{"formula": "coincidence interface of tetragonal MoSi2(110) with N-terminated TiN(111)", "case": "coincidence-site match of 4:9 surface cells, θ = 0.1°, TiN strain 0.9%, 0.6%", "xc": "r2SCAN+rVV10", "remark": "not checked against measurements; an idealized interface; a lower structure may exist", "work of separation for cleavage within the MoSi2, with its interfacial layer left attached [J/m^2]": 4.78}
{"formula": "coincidence interface of tetragonal MoSi2(110) with Ti(0001)", "case": "4:9 surface cells in registry, relative rotation 0.1°, titanium strained by 2.8% and 2.5%", "xc": "r2SCAN+rVV10", "remark": "not checked against measurements; an idealized interface", "work of separation for cleavage within the MoSi2, with its interfacial layer left attached [J/m^2]": 4.29}